Within hybrid DFT (HSE06), ZnGa<sub>4</sub>As<sub>4</sub>S in R3m is found to have a calculated smallest direct gap of 1.355 eV.
The (11-20) surface of HgGeS in P3m1 (8.9 Å film) was studied in hybrid DFT (HSE06), where its calculated smallest direct gap equals 1.514 eV.
Within HISS, SrNiF<sub>6</sub> in R-3m is found to have a calculated smallest direct gap of 4.945 eV.
Within hybrid DFT (HSE06), the (11-20) surface of Ga<sub>5</sub>N<sub>2</sub>P<sub>2</sub>Sb in R3m (7.3 Å film) is found to have a calculated smallest direct gap of 0.639 eV.
Within DFT (PBEsol), the (110) surface of HgZn<sub>2</sub>S<sub>3</sub> in Cmc2<sub>1</sub> (7.6 Å film) is found to have a calculated smallest direct gap of 1.845 eV.
The (100) surface of YbMgGe in Pnma (3.6 Å film) was studied in HISS, where its calculated smallest direct gap equals 0.723 eV.
The (100) surface of ordered InP<sub>0.5</sub>As<sub>0.5</sub> in Pca2<sub>1</sub> (10.9 Å film) was studied in hybrid DFT (HSE06), where its calculated smallest direct gap equals 1.107 eV.
The (001) surface of Y2PbTe4 in C2/m (6.8 Å film) was studied in HSE12+SOC, where its calculated smallest direct gap equals 0.955 eV.
Within HISS, the (100) surface of ordered CdS<sub>0.25</sub>Se<sub>0.5</sub>Te<sub>0.25</sub> in I-42m (15.3 Å film) (remark: doubtful: the cell's symmetry or starting geometry may have kept it from a lower structure) is found to have a calculated smallest direct gap of 1.362 eV.
Within hybrid DFT (HSE06), the (100) surface of Mg5STe4 in I-4m2 (6.7 Å film) (remark: doubtful: the cells may differ in a second way, such as a distortion that only some of them made, so their differences needn't come from the stated change) is found to have a calculated smallest direct gap of 2.938 eV.
Within hybrid DFT (HSE06), TiSiC<sub>2</sub> in P3m1 is found to have a calculated smallest direct gap of 1.728 eV.
Within DFT (PBEsol), the (001) surface of ScBi<sub>3</sub>S<sub>6</sub> in P2<sub>1</sub>/m (11.0 Å film) is found to have a calculated smallest direct gap of 0.982 eV.
CaAlSiH in P3m1 was studied in hybrid DFT (HSE06), where its calculated smallest direct gap equals 1.704 eV.
Within DFT (PBEsol), the (11-20) surface of BaCdOPo in P6<sub>3</sub>mc (8.9 Å film) is found to have a calculated smallest direct gap of 1.703 eV.
Within MS1, K5H3F2 in C2/m is found to have a calculated smallest direct gap of 4.837 eV.
Within DFT (r2SCAN), the (110) surface of MgCd<sub>2</sub>Te<sub>3</sub> in Cmc2<sub>1</sub> (4.5 Å film) is found to have a calculated smallest direct gap of 2.941 eV.